Simulation summary

TaI2Cl3 (P-1), Cl vacancy, site 2i at 0.27 0.0 0.25 by r²SCAN+rVV10 with HSE06 band edges (remark: further charges may be stable) => N_unpaired (q = +1) 0.00, N_unpaired (q = 0) 1
silver thiophosphate (Ag3PS4) (Pmn2_1), Br incorporated on the S sublattice, Wyck. 4b, frac. coords. 0.22 0.66 0.57 by r²SCAN with HSE06 band edges => E_ZPL (electron capture, initial charge 0) 1.24 eV, d_FC (electron capture, initial charge state 0) 1.12 eV, average phonon energy ⟨ħω⟩ for electron trapping at a defect of charge 0 21 meV, classical barrier for nonradiative electron capture in the 0 charge state 0.00 eV
CaY2Se2S2 (P2/m), (10-1) facet, a half layer of YS2 termination above Se by r²SCAN+rVV10 => Δz of surface S (positive away from the slab center) -0.03 Å, Δz of surface Y (positive away from the slab center) -0.04 Å
TiTa3N4 (Pm-3m), (111) facet, a half layer of N termination above TiTa3 by r²SCAN => isotropic part of the mean tensile surface stress 1.9 N/m
SrBe2N2 (I4/mcm), Be vacancy, in the growth that favours it most by r²SCAN with HSE06 band edges => energy of defect formation with the Fermi level at the gap centre 3.21 eV
MgZnS2 (Pmc2_1), Zn-on-S antisite, site 2a: 0 0.17 0.39 by DD-RSH-CAM (remark: further charges may be stable) => (-/2-) defect level above the top of the valence band 4.63 eV, (-/2-) defect level below the bottom of the conduction band 0.16 eV
Ni2P2Se3S3 (P1) by r²SCAN+rVV10 => E_exfol 17.8 meV/Å², energy per atom required to isolate a layer from the bulk 55 meV per atom, vacuum level difference between the two sides of the monolayer 0.12 eV, monolayer thickness between outermost atomic centers 3.27 Å
ZnAl2GeN4 (I-42m), N vacancy defect by r²SCAN with HSE06 band edges => N_unpaired (q = +3) 0.00, N_unpaired (q = +2) 1, N_unpaired (q = +1) 0.00, N_unpaired (q = 0) 1, N_unpaired (q = -1) 0.00
HZO (HfZrO4) (Cmmm), W incorporated on the Zr sublattice by HSE => ZPL energy for hole capture by the +1 charge state 2.86 eV, lattice reorganization energy λ (h⁺ capture, initial q = +1) 1.12 eV, average phonon energy ⟨ħω⟩ for hole trapping at a defect of charge +1 80 meV, Huang–Rhys factor (lower bound) for hole capture in the +1 charge state 14.0, classical barrier for nonradiative hole capture in charge state +1 0.67 eV, photoluminescence peak energy for radiative recombination of a valence-band hole with the defect in charge state +1 1.74 eV
NH4V(NH3)O(PO4) (P2_1), (10-1) facet, HO termination above N by r²SCAN+U+rVV10 => surface formation energy 0.3 J/m2
CuNiF4 (P21/c), (100) surface, ending in F over Ni, from the bulk band edges by r²SCAN+U => electron affinity (EA) 5.7 eV
luzonite-type In3GaAs4 (P-43m), Sn on In's site, in the growth that favours it most by r²SCAN+rVV10 with HSE06 band edges => E_f(q = +1, E_F = E_VBM) -0.51 eV, E_f(q = 0, E_F = E_VBM) 0.07 eV